tantalum monoarsenide in I41md, No. 109 by PET-OMat-S+D3(BJ) (machine-learned potential) => enthalpy of formation -0.59 eV per atom
Ge3Si in Pmn21, B substituting for Si, 1 in 8 by PBE+D3(BJ) (remark: doubtful: it includes the strain energy of another functional's geometry) => ΔE_sub 0.71 eV